First-principles data

Q: What does r2SCAN+rVV10 give for NaCrS2 (P-3m1)?
A: The net spin moment is 0.0 μB/atom.

Task: estimate the r²SCAN result for SrLaCuGaO$_5$ (#8).
Answer: net spin moment 0.0 μB/atom

Q: What does r²SCAN give for Li$_2$CoGe (#216)?
A: The net spin moment is 0.0 μB/atom.

Q: What does GGA-PBE give for CeTi3N5 (Cmcm)?
A: The net spin moment is 0.0 μB/atom.